orthorhombic Ag2SeO4 (Fddd), (001)-oriented surface, t_film = 12.5 Å
functional: PBEsol
γ_surf: 0.35 J/m^2

tetragonal NaAlI4 (I-4), (100)-oriented surface, t_film = 17.8 Å
functional: HSE06
γ_surf: 0.02 J/m^2

hexagonal YPd2Sn (P63/mmc), (10-10)-oriented surface, t_film = 7.8 Å
functional: HSE06
remark: doubtful: it includes the strain energy of another functional's geometry
γ_surf: 1.50 J/m^2

MgSc2Zn (P4/mmm), (110) surface, 7.0 Å film
functional: PBEsol
γ_surf: 1.26 J/m^2

La2PtSn2 (C2/m), (010) surface, 7.0 Å film
functional: BEEF-vdW
remark: doubtful: it includes the strain energy of another functional's geometry
γ_surf: 1.07 J/m^2

tetragonal Ti2Rh (I4/mmm), (001)-oriented surface, t_film = 19.4 Å
functional: WC
remark: doubtful: it includes the strain energy of another functional's geometry
γ_surf: 2.81 J/m^2

monoclinic CsHgFCl2 (P21/m), (010)-oriented surface, t_film = 6.7 Å
functional: MS-B86bl
remark: doubtful: it includes the strain energy of another functional's geometry
γ_surf: -0.01 J/m^2

monoclinic Mg3Hf2TiN6 (C2/m), (100)-oriented surface, t_film = 6.6 Å
functional: r2SCAN
γ_surf: 1.25 J/m^2

hexagonal La3IrNi2Sn3 (P-62m), (10-10)-oriented surface, t_film = 6.4 Å
functional: PBEsol
γ_surf: 1.24 J/m^2

trigonal PdNi3GeSi (P3m1), (11-20)-oriented surface, t_film = 4.0 Å
functional: r²SCAN+rVV10
remark: doubtful: it includes the strain energy of another functional's geometry
γ_surf: 1.91 J/m^2

CdSe (Pmmn), (100) surface, 6.5 Å film
functional: PBEsol
γ_surf: 0.33 J/m^2

tetragonal Al2AsBi (I-42d), (110)-oriented surface, t_film = 4.3 Å
functional: PET-OMAD-S (machine-learned potential)
γ_surf: 0.51 J/m^2

orthorhombic HfNiSi3 (Cmmm), (100)-oriented surface, t_film = 7.7 Å
functional: r²SCAN+rVV10+SOC
γ_surf: 1.69 J/m^2

monoclinic Sc2NO (C2/c), (001)-oriented surface, t_film = 6.7 Å
functional: PBEsol
γ_surf: 1.36 J/m^2

monoclinic Mg2La8In (C2/m), (001)-oriented surface, t_film = 7.6 Å
functional: r²SCAN+SOC
remark: doubtful: it includes the strain energy of another functional's geometry
γ_surf: 0.90 J/m^2

honeycomb layered Na3SbCo2O6, (010)-oriented surface, t_film = 9.1 Å
functional: r²SCAN+rVV10
remark: doubtful: it includes the strain energy of another functional's geometry
γ_surf: 0.81 J/m^2